Computed values

Crystal  Symmetry  Case  Method  Result
ordered MgHfTe2I0.5Br1.5  P-3m1, #164  -  r²SCAN+rVV10, with independent particles  k_film(193 nm) 1.18; real part of the film's complex refractive index at 193 nm 2.26
BiIn3Pb2S8 (201)  C2/m, #12  -  DFT (r2SCAN)  E_surf 0.23 J/m2
Bi4Cl2O4Te  I4/mmm, #139  -  DFT (r2SCAN)  shear modulus μ 33 GPa; Young's modulus (Y) 83 GPa
GaGe4Rh2Ta  P-4n2, #118  -  DFT-PBEsol  calculated density 9.84 g/cm^3; signed distance to the hull of all other phases (positive above) 120 meV per atom; total DOS at the Fermi energy 0.34 per eV per atom
IrO6Y2  P21/c, #14  -  HSE06, on the structure from r²SCAN, of the electrons alone, at long wavelengths  double refraction 0.068; refractive index 2.264
Cu2S2Se2SiZn  C2, #5  -  derived from AMSET without the carriers' screening of phonons (r²SCAN's bands fitted to HSE06's, with spin-orbit coupling), and from the phonons' Boltzmann equation (r²SCAN)  ZT_max (n-type, T = 600 K, κph scaled from 300 K) 0.12
Fe2Ni  P-3m1  (02-21) surface  DFT (r2SCAN)  electron work function 4.21 eV
MgAlZr6N8  P3m1  -  DFT-PBEsol  magnetization M 0.00 μ_B/atom